At the DFT (r2SCAN) level, orthorhombic cadmium zinc sulfide CdZnS<sub>2</sub> [Pmc2<sub>1</sub>] shows a largest electro-optic tensor element r<sub>ij</sub> of 2.70 pm/V, a maximum electro-optic figure of merit n³r of 34.9 pm/V and a maximum n³r/ε with ε along the applied field of 3.82 pm/V.
According to hybrid DFT (HSE06), orthorhombic gallium oxide Ga<sub>2</sub>O<sub>3</sub> [Pbcn] has an ion-clamped dielectric constant of 4.02, a n of 2.01, a birefringence of 0.011, a reflectance R (hν < E<sub>g</sub>) of 0.112 and an electronic dipole polarizability of 5.62 Å³ per formula unit. In the lab, Ga2O3 (β, C2/m) shows an electronic permittivity of 3.6 and a refractive index of 1.95 (at 589 nm).
At the r²SCAN+U and HSE06 level, trigonal Ca1 F6 Mg1 Ni1 [P-31c] shows an ω<sub>LO</sub>,max of 561 cm⁻¹.
At the DFT (r2SCAN) level, monoclinic TlZnAsO<sub>4</sub> [P2<sub>1</sub>] shows a largest electro-optic tensor element r<sub>ij</sub> of 2.59 pm/V, a maximum electro-optic figure of merit n³r of 17.3 pm/V and a maximum n³r/ε with ε along the applied field of 1.23 pm/V.
At the r²SCAN + SOC level, p-type transport in hexagonal barium rhenium hydride BaReH<sub>9</sub> [P6<sub>3</sub>/mmc] shows a thermopower at 900 K for a doping level of 1e+18 cm⁻³ of 667 μV K⁻¹, a thermopower at 900 K for a doping level of 1e+19 cm⁻³ of 470 μV K⁻¹, a thermopower at 900 K for a doping level of 1e+20 cm⁻³ of 282 μV K⁻¹ and a thermopower at 900 K for a doping level of 1e+21 cm⁻³ of 135 μV K⁻¹.
At the HSE06 + SOC level, n-type carriers in orthorhombic scandium tantalum oxide Sc<sub>3</sub>TaO<sub>7</sub> [C222<sub>1</sub>] shows a peak thermoelectric power factor per relaxation time at 300 K of 9.2 ×10¹⁰ W/(m K² s), a peak thermoelectric power factor per relaxation time at 600 K of 18 ×10¹⁰ W/(m K² s) and a peak thermoelectric power factor per relaxation time at 900 K of 21 ×10¹⁰ W/(m K² s).
According to DFT (r2SCAN), orthorhombic potassium sodium carbide KNaC<sub>2</sub> [Pnma] has a total (electronic + ionic) dielectric constant of 6.6.
According to DFT (r2SCAN), orthorhombic Cu2GeSe3 [Imm2] (at 300 K) has a phonon thermal conductivity of 5.6 W/m-K, a κ<sub>lat</sub> without phonon-isotope scattering of 5.7 W/m-K, a lattice thermal conductivity κ<sub>L</sub> for 100 nm grains of 2.8 W/m-K, a phonon thermal diffusivity D<sub>ph</sub> of 3.1 mm²/s, a constant-volume heat capacity of 1.83 MJ/(m³ K) and a heat-capacity-weighted relative anharmonic linewidth (% of phonon frequency) of 2.7. When it is measured, the thermal conductivity is 2.4 W/(m K) (polycrystal, 298 K).